DFT results

TmWO4Cl (P-1) by DFT-r2SCAN -> EFG Vzz (W) 9.67 ×10²¹ V/m², EFG asymmetry (W) 0.66, EFG Vzz (Cl) 4.01 ×10²¹ V/m², EFG asymmetry (Cl) 0.72, magnitude of the Cl quadrupole coupling constant 7.92 MHz, maximum chlorine nuclear quadrupole resonance (NQR) frequency 4.29 MHz
AgZnCo2F8 (#65) by r2SCAN+U -> maximum local spin magnetic moment μ_spin within a sphere 2.64 Bohr magnetons